## clean cobalt (0001) surface, ordered monolayer of the amine C6H7N (R-NH2 → RNH2*, R = phenyl), packing density 3.17 molecules/nm², 1 per supercell
rev-vdW-DF2 results
remark: not checked against measurements; uncertain by about 0.2 μB
change in the ferromagnetic slab's spin moment on coating: -0.3 μB per molecule